Calculated properties

formula  space group  system  method  remark  isotropic ¹²⁵Te hyperfine coupling a [MHz]  axial ¹²⁵Te hyperfine coupling b (A∥ = a + 2b) [MHz]
diamond cubic Si  Fd-3m  Te on Si's site, charge +1, spin 1/2, about Td symmetry, nucleus: Te with 4 Si at 2.64 to 2.65 Å, part of the defect, 2.64 Å from the atom with the most spin  r²SCAN on HSE06 geometries  probably depends on the cell's size; sensitive to the k-mesh; the isotropic part lacks core polarization; in a test radical the isotropic part was over 25% off the all-electron value  -3434  0.00